DFT results

Crystal, Space group, System, Functional, Remark, Total magnetic moment per atom [μB/atom]
Fe6Co, -, "(11-20) film, around 10 Å thick, {321} surface in the parent cubic setting, substitutional Al on the outermost Fe sites", DFT (LDA), -, 1.84
HfMnO4, P2/c, -, DFT (r2SCAN), not the ground state, 0.50
UCu2P2, P-3m1, "(11-20) surface, 3.8 Å film", DFT (r2SCAN), -, 0.47
MnNiCu2 (100), I4/mmm, film 3.5 angstroms in thickness, HSE12s, -, 1.42
FePt2 (110), I4/mmm, film 9.6 angstroms in thickness, rVV10, -, 1.22
Ca3MnGa3Ge2, P-62m, "(10-10) surface, 12.0 Å film", hybrid DFT (HSE06), -, 0.46
La3Cu2Sn2 (100), Immm, film 10.9 angstroms in thickness, hybrid DFT (HSE06), -, 0.14
LaUAs2, P4/mmm, -, PBEsol+D3(BJ), -, 0.62
TaCo4Ga3, I4/mmm, "(100) surface, 10.2 Å film", hybrid DFT (HSE06), -, 0.54
PtNiO2, -, "(11-20) film, thickness t ≈ 7 Å (ordered-cell indices)", DFT (PBEsol), not the ground state, 0.21
KCrOsO6 (11-20), P312, film 10.2 angstroms in thickness, hybrid DFT (HSE06), not the ground state, 0.22
CsTiTe2 (001), C2/c, film 5.9 angstroms in thickness, DFT (PBEsol), -, 0.25
Sr2IrO3, -, "(100) film, ca. 7 Å thick, in the ordered crystal's own setting, outermost Ir sites occupied by Co", DFT (r2SCAN), -, 0.28
Co3AuN, Pm-3m, -, DFT (r2SCAN), -, 1.01
Mn4GaAl5 (100), C2/m, film 17.7 angstroms in thickness, r²SCAN+rVV10, -, 1.23
MgV5Ru6, -, "(001) film, around 13 Å thick, {110} surface in the parent cubic setting, substitutional Fe on the outermost Ru sites", AM05, doubtful, 0.05
GdRu2B2 (001), Fddd, film 9.7 angstroms in thickness, DFT (PBEsol), -, 1.41
GdPd2Ge2, Fmmm, -, BEEF-vdW, -, 1.41
MnSb2O6, P-31m, "(11-20) surface, 7.8 Å film", LDA+U, -, 0.56
VRuO3 (010), P-1, film 16.9 angstroms in thickness, DFT (PBEsol), -, 0.12
MoPO4F, C2/c, -, DFT (r2SCAN), -, 0.29
MnNi3Ga, -, "(110) film, ca. 8 Å thick, in the ordered crystal's own setting, outermost Ni sites occupied by Pt", DFT (r2SCAN), "doubtful: the cells may differ in a second way, such as a distortion that only some of them made, so their differences needn't come from the stated change", 0.98
Y2Fe3Si, P63/mmc, "(10-10) surface, 13.2 Å film", HISS, -, 1.17
Pt4Ni5, -, "(100) film, about 8 Å thick ({110} on the underlying cubic axes)", hybrid DFT (HSE06), "doubtful: the cells may be in different spin or electronic states, so their differences needn't come from the stated change", 0.76
MnCo2Ni, P4/mmm, -, BEEF-vdW, -, 1.70
Na3SbCo2O6, C2/m, "(010) surface, 9.1 Å film", r²SCAN+rVV10, -, 0.50
MnSn, P6/mmm, "(10-11) surface, 4.2 Å film", DFT (PBEsol), -, 1.51
FePt4Ni4, I4/mmm, "(110) surface, 11.1 Å film", DFT (PBEsol), -, 0.79
MgVO3, Cmcm, "(110) surface, 14.0 Å film", DFT (r2SCAN), -, 0.20
Sc5CoAg4 (110), P4/mmm, film 9.2 angstroms in thickness, DFT (LDA), -, 0.00
Ba3MnN3 (0001), P6_3/m, film 5.4 angstroms in thickness, r²SCAN+rVV10, -, 0.14
CrRu5Al4, P4/mmm, "(110) surface, 8.4 Å film", DFT (r2SCAN), -, 0.22